According to r2SCAN meta-GGA, K2AgCeBr6 (space group Fm-3m) has a D_calc of 3.63 g cm⁻³, a formation energy ΔEcp relative to the most competing phases of 90 meV/atom and a cohesive energy Ec of 3.37 eV atom⁻¹. According to r2SCAN+rVV10, Ta5MoAu2 (space group P-4m2) has a D_calc of 16.84 g cm⁻³, a cohesive energy Ec of 6.96 eV atom⁻¹ and a density of states at the Fermi level of 1.30 per eV per atom. At the r2SCAN meta-GGA level, ThFe3Co2 (space group P6/mmm) shows a D_calc of 9.53 g cm⁻³, a formation energy ΔEcp relative to the most competing phases of 120 meV/atom, a cohesive energy Ec of 4.94 eV atom⁻¹ and a density of states at the Fermi level of 0.71 per eV per atom. At the r2SCAN+rVV10 level, actinium nitride (AcN) (space group Pnma, #62) shows a D_calc of 9.52 g cm⁻³, a formation energy ΔEcp relative to the most competing phases of -167 meV/atom and a cohesive energy Ec of 5.67 eV atom⁻¹. At the r2SCAN meta-GGA level, MnFe2GaO4(OH)4 (space group P21) shows a D_calc of 4.68 g cm⁻³, a formation energy ΔEcp relative to the most competing phases of 29 meV/atom and a cohesive energy Ec of 4.52 eV atom⁻¹. According to DFT (PBE), KNbN2 (space group I-42d) has a D_calc of 3.54 g cm⁻³, a formation energy ΔEcp relative to the most competing phases of -175 meV/atom and a cohesive energy Ec of 5.42 eV atom⁻¹. According to r2SCAN meta-GGA, Ca3La3Sb4 (space group P4/nmm, #129) has a D_calc of 5.11 g cm⁻³, a cohesive energy Ec of 4.07 eV atom⁻¹ and a density of states at the Fermi level of 0.249 per eV per atom. According to r2SCAN meta-GGA, URh2Si2 (space group P4/nmm, #129) has a D_calc of 9.99 g cm⁻³, a formation energy ΔEcp relative to the most competing phases of 54 meV/atom, a cohesive energy Ec of 6.06 eV atom⁻¹ and a density of states at the Fermi level of 0.66 per eV per atom. At the r2SCAN meta-GGA level, cubic SrVO3 (space group Pm-3m) shows a D_calc of 5.47 g cm⁻³, a formation energy ΔEcp relative to the most competing phases of -15 meV/atom, a cohesive energy Ec of 6.04 eV atom⁻¹ and a density of states at the Fermi level of 0.27 per eV per atom. According to r2SCAN meta-GGA, Na2TiMoO6 (space group R3) has a D_calc of 4.21 g cm⁻³, a formation energy ΔEcp relative to the most competing phases of 53 meV/atom and a cohesive energy Ec of 5.46 eV atom⁻¹. According to LAK, Na5ZnSiP (space group Pmm2, #25) has a D_calc of 2.37 g cm⁻³. At the r2SCAN meta-GGA level, Li2NiN (space group P6/mmm) (no spin) shows a D_calc of 3.36 g cm⁻³, a cohesive energy Ec of 3.53 eV atom⁻¹ and a density of states at the Fermi level of 0.309 per eV per atom. At the r2SCAN meta-GGA level, CuHgGaSe3 (space group C222_1, #20) shows a D_calc of 6.53 g cm⁻³, a formation energy ΔEcp relative to the most competing phases of 16 meV/atom and a cohesive energy Ec of 2.92 eV atom⁻¹. According to r2SCAN meta-GGA, Na5Cr2Nb3O10 (space group P3m1, #156) has a D_calc of 5.15 g cm⁻³, a formation energy ΔEcp relative to the most competing phases of 6 meV/atom and a cohesive energy Ec of 5.39 eV atom⁻¹. At the r2SCAN+rVV10 level, Zr2Br3Cl (space group Pm, #6) shows a D_calc of 5.14 g cm⁻³, a formation energy ΔEcp relative to the most competing phases of 20 meV/atom and a cohesive energy Ec of 4.58 eV atom⁻¹. According to LAK, CsRb2Na3P2 (space group P3m1, #156) has a D_calc of 2.65 g cm⁻³ and a formation energy ΔEcp relative to the most competing phases of 42 meV/atom. At the r2SCAN+rVV10 level, PbCO3 (space group P21/m) shows a D_calc of 6.56 g cm⁻³, a formation energy ΔEcp relative to the most competing phases of 31 meV/atom and a cohesive energy Ec of 5.37 eV atom⁻¹. Measurements on PbCO3 (Pnma) find a cohesive energy of 2358.3 kJ/mol (298.15 K, atomisation enthalpy at 298 K). Measurements on PbCO3 (cerussite, Pnma) find a density of 6.55 g/cm³. At the r2SCAN meta-GGA level, Ta4MnNi (space group I422, #97) (non-spin-polarized) shows a D_calc of 14.86 g cm⁻³, a cohesive energy Ec of 6.68 eV atom⁻¹ and a density of states at the Fermi level of 0.97 per eV per atom. At the DFT (PBE) level, L12 trinickel silicide shows a D_calc of 7.87 g cm⁻³, a formation energy ΔEcp relative to the most competing phases of -20 meV/atom, a cohesive energy Ec of 5.16 eV atom⁻¹ and a density of states at the Fermi level of 0.51 per eV per atom. In experiments on Ni3Si (Pm-3m), the density is 7.9 g/cm³ (cubic). At the r2SCAN+rVV10 level, Ag2TiBr6 (space group P-31m, #162) shows a D_calc of 4.95 g cm⁻³, a formation energy ΔEcp relative to the most competing phases of 33 meV/atom and a cohesive energy Ec of 3.12 eV atom⁻¹. At the r2SCAN meta-GGA level, cryolite-type Na3LuF6 shows a D_calc of 4.33 g cm⁻³, a formation energy ΔEcp relative to the most competing phases of 42 meV/atom and a cohesive energy Ec of 4.79 eV atom⁻¹. According to DFT (PBE), CsRh2P2 (space group I4/mmm, #139) has a D_calc of 5.86 g cm⁻³, a formation energy ΔEcp relative to the most competing phases of -139 meV/atom, a cohesive energy Ec of 4.59 eV atom⁻¹ and a density of states at the Fermi level of 0.30 per eV per atom. At the r2SCAN+rVV10 level, TlInO2 (space group R-3m) shows a D_calc of 9.57 g cm⁻³, a formation energy ΔEcp relative to the most competing phases of 53 meV/atom and a cohesive energy Ec of 4.07 eV atom⁻¹. According to r2SCAN meta-GGA, NaCaAl4 (space group P6_3mc, #186) has a D_calc of 2.27 g cm⁻³, a cohesive energy Ec of 3.08 eV atom⁻¹ and a density of states at the Fermi level of 0.52 per eV per atom.